r²SCAN+SOC run on Al6IrLa (P4/mmm, No. 123), Zr dopant on a La site, 1 out of 4 finished: substitutional energy = 1.66 eV
r²SCAN run on PdTa (P4/nmm, No. 129), Mo dopant on a Ta site, 1 out of 16 finished: substitutional energy = 1.11 eV
r²SCAN run on Ba4LiO12Sb3 (Im-3m, No. 229), Y dopant on a Ba site, 1 out of 8 finished: substitutional energy = 0.32 eV
r²SCAN+D4 run on ordered BeS0.5Se0.5 (P-4m2, No. 115), P dopant on a S site, 1 out of 16 finished: substitutional energy = 3.24 eV